Task: estimate the PBEsol on r²SCAN+rVV10 geometries result for the short-circuited Ru(0001)/Pca2_1-Hf0.5Zr0.5O2(111)/Ru(0001) heterostructure (6 cation planes thick, ordered alloy, hcp Ru strained to fit the film, abrupt single-domain model, polarization counted from cubic fluorite, polarized from bottom to top, with one O vacancy just above cation plane 4 from the bottom (by its place in the cubic fluorite), on a site that is threefold in the bulk, one per 45 Å², neutral cell) (remark: not checked against measurements; an energy is sensitive to spin).
Answer: ΔE_vac (ref. O2, 0 K, uncorrected) 6.05 eV